Simulation summary

formula  system  functional  remark  result
bare p(2x2) Si(100) slab with buckled Si–Si dimers  band of the symmetric C-H stretch of CH3 bonded to Si (3 modes per cell) at the reacting site after the step SiMe3(NMe2) → SiMe3* + NMe2*, slab model with a cell area of 1.2 nm²  GGA-PBEsol  not checked against measurements; the product may have lower forms  infrared intensity (per cell, field normal to the surface) 3.0 km/mol
amorphous SiO2 with 4.1 OH per nm²  band of the bend of CH bonded to two C and Hf (the 5th highest in wavenumber of 6 such; 2 modes per cell) at the reacting site after the step O-H* + (O)2Hf(C5H5)(NMe2)* → (O)3Hf(C5H5)* + HNMe2 (earlier: HfCp(NMe2)3 binds at O-H and loses NMe2 as HNMe2, then the grafted group loses NMe2 as HNMe2 to another O-H), 1.5 nm² cell  GGA-PBEsol  not checked against measurements; one small patch, and a learned potential made the glass; the product may have lower forms; rough, from few k-points  infrared intensity (per cell, summed over both in-plane directions) 60 km/mol
(0001) surface of β-Si3N4 bearing 6.0 OH and 6.0 NH per square nanometer  band of the bend of NH bonded to two Si (mixed with the torsion of OH bonded to Si; the lower in wavenumber of 2 such; 2 modes per cell) at the reacting site before the step O-H* + HfCl4 → O-HfCl3* + HCl, slab model with a cell area of 1.5 nm²  GGA-PBEsol  not checked against measurements  infrared intensity (per cell, field normal to the surface) 2.2 km/mol
α-Al2O3(0001) (hydroxylated, bridging OH: 15.3 nm⁻²)  band of the C-H stretch of CH2 bonded to two C (the higher in wavenumber of 2 such; one mode per cell) at the reacting site after the step Ru(chd)(CO)3 → Ru(chd)(CO)2* + CO (chd = 1,3-cyclohexadiene), slab model with a cell area of 1.4 nm²  rev-vdW-DF2  not checked against measurements; the product may have lower forms  infrared intensity (per cell, field normal to the surface) 1.6 km/mol
clean Ru(0001)  band of the skeletal bend at Ru bonded to C and 9 Ru (mixed with the skeletal bend at CH2 bonded to C and three Ru; antisymmetric Ru-C stretch of CH2 bonded to C and three Ru; 2 modes per cell) at the reacting site after the step ZnEt* → Zn* + Et* (earlier: ZnEt2 dissociates at its bond to Et), slab model with a cell area of 1.0 nm²  rev-vdW-DF2  not checked against measurements; the product may have lower forms  infrared intensity (per cell, field normal to the surface) 0.0 km/mol
a-InGaZnO4 surface at a coverage of 6.9 OH/nm²  band of the bend of OH bonded to Ga and In (the higher in wavenumber of 2 such; one mode per cell) at the reacting site after the step O-H* + TiCl4 → O-TiCl3* + HCl, slab model with a cell area of 1.2 nm²  GGA-PBEsol  not checked against measurements; one small patch, and a learned potential made the glass; the product may have lower forms  infrared intensity (per cell, field normal to the surface) 0.1 km/mol
clean Mo(110)  band of the umbrella of CH3 bonded to In and Mo (one mode per cell) at the reacting site after the step InMe3 → InMe2* + Me*, slab model with a cell area of 1.1 nm²  r2SCAN+rVV10  not checked against measurements; the product may have lower forms  infrared intensity (per cell, field normal to the surface) 0.1 km/mol
clean Ta(110)  band of the bend of CH bonded to two C and Ru (mixed with the C-C stretch of CH bonded to two C and Ru; the 4th highest in wavenumber of 6 such; 2 modes per cell) at the reacting site after the step RuCp2 → Ru(C5H5)* + C5H5*, slab model with a cell area of 1.2 nm²  GGA-PBEsol  not checked against measurements; the product may have lower forms  infrared intensity (per cell, field normal to the surface) 0.0 km/mol
bare (0001) surface of hexagonal La2O3  band of the Hf-O stretch of O bonded to Hf and three La (mixed with the La-O stretch of O bonded to Hf and three La; Hf-O stretch of O bonded to Hf and two La; one mode per cell) at the reacting site after the step HfCl4 → HfCl3* + Cl*, slab model with a cell area of 1.2 nm²  GGA-PBEsol  not checked against measurements; other bonds also changed, which the equation doesn't show; the product may have lower forms  infrared intensity (per cell, field normal to the surface) 25 km/mol
hydroxylated (-111) surface of monoclinic HfO2 with 2.3 terminal OH/nm² and 2.3 bridging OH/nm²  band of the bend of OH bonded to Ga and Hf (the lower in wavenumber of 2 such; one mode per cell) at the reacting site after the step O-H* + GaEt3 → O-GaEt2* + C2H6, slab model with a cell area of 1.3 nm²  r2SCAN+rVV10  not checked against measurements; the product may have lower forms  infrared intensity (per cell, field normal to the surface) 4.1 km/mol
clean Ge(001)-2×1  band of the twist of SiH2 bonded to C and Ge (mixed with the rock of CH3 bonded to Si; one mode per cell) at the reacting site after the step SiH3CH3(g) → SiH2CH3* + H* (at the two atoms of one dimer (bare Ge and bare Ge)), 2.6 nm² cell  r2SCAN+rVV10  not checked against measurements; the product may have lower forms  infrared intensity (per cell, field normal to the surface) 0.0 km/mol
hydroxylated (-111)-oriented monoclinic ZrO2 surface with 4.5 × 10¹⁴ bridging OH/cm²  band of the torsion of OH bonded to Zr (mixed with the bend of OH bonded to Hf and Zr; one mode per cell) at the reacting site after the step O-HfCl3* + H2O → O-HfCl2(OH)* + HCl (earlier: HfCl4 binds at O-H and loses Cl as HCl), slab model with a cell area of 1.3 nm²  GGA-PBEsol  not checked against measurements; the product may have lower forms  infrared intensity (per cell, field normal to the surface) 0.2 km/mol
(2×1)-reconstructed Si0.75Ge0.25(001) surface terminated with hydrogen except at the reaction site  band of the rock of SiH3 bonded to Si (mixed with the motion of the slab's own bonds; 4 modes per cell) at the reacting site after the step Si2H6(g) → SiH3* + SiH3* (at the two atoms of one dimer (bare Si and bare Si)), slab model with a cell area of 2.4 nm²  GGA-PBEsol  not checked against measurements; the product may have lower forms; rough, from few k-points  infrared intensity (per cell, summed over both in-plane directions) 45 km/mol